Computed values

crystal & symmetry & system & functional & remark & result \\
\hline
LaFe2Si & R3m & (11-20) surface, 3.9 Å film & r²SCAN & - & density of electronic states g(E) within roughly 0.2 eV on either side of the Fermi level 0.824 states/eV per atom; degree of spin polarisation around E$_F$ -43.54 %; largest on-site spin moment 2.622 Bohr magnetons \\
Al$_{12}$Ga$_3$Zn & P4/mmm & - & r²SCAN & doubtful & density of electronic states g(E) within roughly 0.4 eV on either side of the Fermi level 0.397 states/eV per atom \\
Pb$_3$S$_2$Se$_2$Sn & P-1 & substitutional Bi impurity at the Pb site (next to 4 S and 2 Se), substituted fraction x = 1/12 & r²SCAN & - & unit cell dimension a 4.250 Å; cell length b 7.414 Å; unit cell dimension c 7.414 Å; doped-site bond distance d$_{avg}$, averaged over the 6 nearest neighbours 2.909 Å; relative variation of the volume per atom 0.078 % \\
AsS$_2$Sc$_3$ & C2/m & substitutional P impurity at the As site, substituted fraction x = 1/5 & r2SCAN+SOC & - & density of electronic states g(E) within roughly 0.4 eV on either side of the Fermi level 0.441 states/eV per atom \\
CuHf$_3$ & P4/mmm & - & PET-OMat-S (machine-learned potential) & without LO-TO splitting & ω$_{max}$(Γ) 150 1/cm \\
Al$_3$RhSc$_2$Si$_2$Y & Amm2 & neutral Rh-site vacancy, periodic cell with 36 atoms & GGA-PBEsol & - & density of electronic states g(E) within roughly 0.4 eV on either side of the Fermi level 0.401 states/eV per atom \\
MgPb$_3$Se$_6$Sn$_2$ & P3m1 & - & PBE0 & doubtful & computed width of the largest electronic gap close to E$_F$ 0.953 eV; computed E$_{LUMO}$ − E$_{HOMO}$ 0.953 eV \\
Sn$_4$TaTi & I4/mcm & substitutional vanadium impurity at the Ta site, substituted fraction x = 1/4 & r²SCAN & - & density of electronic states g(E) within roughly 0.4 eV on either side of the Fermi level 0.589 states/eV per atom \\
Ge$_7$V$_{10}$ & P-31m & - & MS0 & - & density of electronic states g(E) within roughly 0.4 eV on either side of the Fermi level 0.686 states/eV per atom \\
AsCaMgSbSr & Cmc2$_1$ & (100)-oriented surface, 6.7 Å thick layer & PET-MAD-S 1.6 (machine-learned potential) & - & surface energy σ 0.9 J/m² \\
In$_3$K$_2$ & I4/mmm & - & PET-OMat-S (machine-learned potential) & - & formation energy from the elements -0.1 eV atom⁻¹ \\
Si$_2$V$_2$W & - & (100) surface slab, ≈10-Å-thick layer with the outermost V substituted by Nb, indices in the ordered crystal's lattice basis & r²SCAN & - & density of electronic states g(E) within roughly 0.2 eV on either side of the Fermi level 0.635 states/eV per atom \\